Computed values

With r²SCAN+rVV10, we obtain for Cs1 Cu1 Se4 (P212121, orthorhombic) an average volume per atom of 28.6 Å³ per atom.
Calculations on C14 ZrAl2 with DFT (r2SCAN) yield an average volume per atom of 17.6 Å³ per atom.
Calculations on Ta4SiC2 (Cmcm) with DFT (r2SCAN) yield an average volume per atom of 13.4 Å³ per atom.
With optB86b-vdW, we obtain for Ge5 Te6 (R-3m, rhombohedral) an average volume per atom of 27.3 Å³ per atom.